CaPdSeO6 [P312, No. 149] was studied in DFT-HSE06, where its calculated E_gap equals 3.45 eV. Ca4Ag3F12 (calcium silver fluoride) [Im-3, No. 204] was studied in DFT-HSE06, where its calculated E_gap equals 0.00 eV. intermetallic MnRuPdGa [F-43m, No. 216] was studied in DFT-r2SCAN, where its calculated E_gap equals 0.00 eV. Rb2HgI2F2 [I4/mmm, No. 139] was studied in r²SCAN+rVV10, where its calculated E_gap equals 2.30 eV. Within DFT-r2SCAN, Cu3InSe4 (copper indium selenide) [I-42m, No. 121] is found to have a calculated E_gap of 0.00 eV. Within DFT-HSE06, FeSO3·3H2O [P21/c] is found to have a calculated E_gap of 4.19 eV. Within DFT-HSE06, NaCu2AsS4 [I-42m, No. 121] is found to have a calculated E_gap of 1.97 eV. Within DFT-HSE06, Sr2NiCoO6 (strontium nickel cobalt oxide) [I4/mmm, No. 139] is found to have a calculated E_gap of 0.00 eV. MgSn2Sb2 [Cmc21] was studied in DFT-HSE06, where its calculated E_gap equals 0.00 eV. Within DFT-HSE06, La2TiS5 [Pnma] is found to have a calculated E_gap of 1.64 eV. Within DFT-HSE06, SnGe2F6 [C2/c, No. 15] is found to have a calculated E_gap of 4.60 eV. Na2BiAtO6 [P21/c, No. 14] was studied in DFT-r2SCAN, where its calculated E_gap equals 0.60 eV. TmWO4Cl [P-1, No. 2] was studied in DFT-r2SCAN (remark: 4f levels left out), where its calculated E_gap equals 3.84 eV. Within DFT-HSE06, C18H20N8O2Pd [P-1, No. 2] is found to have a calculated E_gap of 3.84 eV. BaPbBe2F8 (barium lead beryllium fluoride) [C2/m, No. 12] was studied in DFT-HSE06, where its calculated E_gap equals 7.07 eV. Within DFT-HSE06, RbBa2NpS5 [Immm] is found to have a calculated E_gap of 1.44 eV. intermetallic Sc4Zn3Sn [R-3m, No. 166] was studied in DFT-r2SCAN, where its calculated E_gap equals 0.00 eV. CaMgCu17 [R3m] was studied in DFT-r2SCAN, where its calculated E_gap equals 0.00 eV. Within GW (G₀W₀@r²SCAN), w-boron nitride is found to have a calculated E_gap of 7.37 eV. In the lab, BN (phase not stated) shows a band gap of 5.9 eV (298 K). Within GW (G₀W₀@r²SCAN), Ba8ZrTi7O24 (barium zirconium titanium oxide) [I4mm, No. 107] is found to have a calculated E_gap of 3.60 eV. Within DFT-HSE06, C8H7N3 [P21/c, No. 14] is found to have a calculated E_gap of 4.41 eV. MgRh2RuO6 (magnesium rhodium ruthenium oxide) [R3, No. 146] was studied in DFT-HSE06, where its calculated E_gap equals 1.64 eV. Within DFT-r2SCAN, WGeAs [C2/m, No. 12] is found to have a calculated E_gap of 0.00 eV. PH4Cl [P4/nmm, No. 129] was studied in r²SCAN+rVV10, where its calculated E_gap equals 4.97 eV. Li14Cd2O9 [P-3] was studied in DFT-r2SCAN, where its calculated E_gap equals 3.36 eV. Within DFT-r2SCAN, Sr2Mn2Ni15 [R-3m] is found to have a calculated E_gap of 0.00 eV. Within DFT-HSE06, C22H34CoN2O20Zn [P-1] is found to have a calculated E_gap of 4.28 eV. Within DFT-HSE06, Fr5AuO2Te [P4/mmm, No. 123] is found to have a calculated E_gap of 1.80 eV. Within DFT-HSE06, CaCuAs (calcium copper arsenide) [P-6m2, No. 187] is found to have a calculated E_gap of 0.00 eV. KPaP2 (potassium protactinium phosphide) [R-3m, No. 166] was studied in DFT-HSE06, where its calculated E_gap equals 2.07 eV. Within r²SCAN+rVV10, Tl2PtBr2Cl2 [Pmm2, No. 25] is found to have a calculated E_gap of 1.28 eV. Within DFT-HSE06, Rb3VTe2S2 [Fmm2, No. 42] is found to have a calculated E_gap of 1.75 eV.